First-principles data

* cubic Ti2Sm2O7 (Fd-3m, No. 227): r²SCAN energy of formation -3.6 eV/atom
* cubic Cd3MgTe4 (P-43m, No. 215): r2SCAN+rVV10 energy of formation -0.6 eV/atom